DFT results

formula	system	functional	remark	result
α-cristobalite SiO₂(101) with a single-silanol density of 4.9 nm⁻²	reaction O-BH2* + NH3 → O-BH(NH2)* + H2 (co-reactant's ligand exchange; following O-H* + BH3 → O-BH2* + H2; the grafted B is bonded to one O of the surface), lateral cell size 1.63 nm²	transition-state theory on HSE06-D3(BJ)//r2SCAN+rVV10 with a ωB97M-V cluster correction	r2SCAN+rVV10 missed its lab check on barriers	log10 of the reaction rate per free site (s⁻¹) from the gas phase at 1 Torr and 300 °C 0.4; log10 of the reaction rate per free site (s⁻¹) from the gas phase at 1 Torr and 400 °C 0.4; log10(kf/s⁻¹) at 100 °C starting from the adsorbed pre-reaction complex -3.3; log10(kf/s⁻¹) at 200 °C starting from the adsorbed pre-reaction complex 0.0; log10(kf/s⁻¹) at 300 °C starting from the adsorbed pre-reaction complex 2.1; log10(kf/s⁻¹) at 400 °C starting from the adsorbed pre-reaction complex 3.6
(110)-oriented germanium in which every top surface atom carries one H atom	etch step (*Ge)(*GeH)2Ge• + CCl4(g) → (*Ge)(*GeH)2GeCl + CCl3(g) (the dangling bond taking Cl from CCl4), 1.36 nm² slab model	transition-state theory on rev-vdW-DF2//r2SCAN+rVV10	r2SCAN+rVV10 missed its lab check on barriers; semilocal DFT tends to lower or remove radicals' barriers	log10 of the reaction rate per free site in s⁻¹ from the gas phase at 1 Torr and 600 °C 3.8
(0001) β-Si₃N₄ bearing 6.0 Si-H bonds and 6.0 NH groups per nm²	etch step (*N)2(*NH)SiH + HCl(g) → (*N)2(*NH)SiCl + H2(g) (HCl replacing H), 1.50 nm² slab model	transition-state theory on HSE06-D3(BJ)//r2SCAN+rVV10	r2SCAN+rVV10 missed its lab check on barriers	log10 of the reaction rate per free site in s⁻¹ from the gas phase at 1 Torr and 25 °C -17.2; log10 of the reaction rate per free site in s⁻¹ from the gas phase at 1 Torr and 250 °C -8.6; log10 of the reaction rate per free site in s⁻¹ from the gas phase at 1 Torr and 600 °C -3.9; log₁₀[k(25 °C)/s⁻¹] for reaction from the adsorbed complex -13.1; log₁₀[k(250 °C)/s⁻¹] for reaction from the adsorbed complex -2.2; log₁₀[k(600 °C)/s⁻¹] for reaction from the adsorbed complex 3.6